Calculated properties

Within r²SCAN+U, gadolinium orthoferrite (GdFeO3) (remark: the magnetic order is undecided) is found to have a net moment of 0.0 μB per atom. As measured, GdFeO3 (Pnma) has a saturation moment per atom of 0.0098 μB (orthoferrite, in a saturating field, weak ferromagnetic moment of canted antiferromagnet).